Calculations on scandium aluminum oxide (ScAl3O6) (R3, No. 146) with DFT-PBEsol (remark: doubtful) yield a directionally averaged hole effective mass (harmonic mean) of 1.017 m_0.

Calculations on Bi1 Ge2 Sb3 Te8 (Pm, No. 6) with rev-vdW-DF2 yield a smallest first-neighbour distance of germanium of 2.844 Å and a longest Ge bond length in the first coordination shell of 2.874 Å.

Calculations on AuCu2Pt (F-43m) with DFT-PBE yield a density of electronic states g(E) within roughly 0.2 eV on either side of the Fermi level of 0.355 states/eV per atom and a mean magnitude of the group velocity on the Fermi surface of 7.614 10⁵ m/s.

Calculations on vanadium aluminum antimonide (V6AlSb) (Pm-3, No. 200) with PET-OMat-S (machine-learned potential) yield an atomic volume of 14.6 A^3/atom.

With DFT-PBE, we obtain for barium strontium aluminum germanide (BaSrAl7Ge) (P4mm, No. 99) (+2% isotropic strain within the (001) plane) an atomic volume of 23.6 A^3/atom.

Calculations on C2 Si1 Ti1 (Cm, No. 8) (external pressure of 3 GPa) with DFT-PBE (remark: doubtful) yield an electron effective mass of 1.63 m_0.

With rev-vdW-DF2, we obtain for Ge2As2Te5 (P-3m1) a unit-cell parameter a of 4.149 Å, a c of 16.68 Å, a mass per unit volume of 6.231 g/cm³, an avg. NN distance r_NN of 2.915 Å, a smallest first-neighbour distance of germanium of 2.957 Å and a longest Ge bond length in the first coordination shell of 2.983 Å. In experiments on it, a = 4.084, c = 17.01 Å (trigonal) and the density is 6.3 g/cm³ (trigonal, X-ray density).

Calculations on strontium nickel oxide (Sr3Ni2O5) (Immm, No. 71) (-1.2% isotropic strain within the (100) plane) with DFT-PBE yield a unit-cell parameter a of 3.609 Å, a b of 3.779 Å, a c of 20.13 Å, a mass per unit volume of 5.568 g/cm³, an avg. NN distance r_NN of 2.091 Å and a smallest first-neighbour distance of nickel of 1.889 Å.

With GFN1-xTB (tight binding), we obtain for ordered Sn0.2Si0.8C (R3m, No. 160) (+0.75% isotropic strain within the (10-10) plane) an atomic volume of 11.8 A^3/atom.

With MACE-MPA-0 (machine-learned potential), we obtain for akimotoite (magnesium metasilicate) (R-3, No. 148) an incompressibility of 191 GPa. Measurements on it find a bulk modulus of 212 GPa (ilmenite, 300 K).

With DFT-PBEsol, we obtain for Ta3SnS6 (P63/mcm) (-1.6% biaxial strain in the (11-20) plane) a strain energy E_s of 5.364 meV atom⁻¹ and an average in-plane stress (σ_xx + σ_yy)/2 (tensile > 0) of -2.570 GPa.

Calculations on PbCdZrTe4 (R3m) with rev-vdW-DF2 yield an atomic volume of 32.9 A^3/atom.

With DFT-PBEsol, we obtain for yttrium chromium germanide (YCr6Ge6) (P6/mmm, No. 191) (+0.5% strain applied along the [0001] axis) an atomic volume of 13.9 A^3/atom.

Calculations on Cd1 Pb1 S1 Te1 (R3m, No. 160) (in the CdHgSTe lattice) with DFT (LDA) yield a calculated band gap of 0.97 eV.

Calculations on B1 Be2 F2 K1 O3 (R32, No. 155) (relaxed from C2) with revTPSS (remark: doubtful: it includes the strain energy of another functional's geometry) yield an energy difference ΔE with respect to the R-3c phase of -0.01 meV atom⁻¹.

With PET-OMat-S (machine-learned potential), we obtain for bcc lead a ΔE vs. FCC of 16.40 meV atom⁻¹.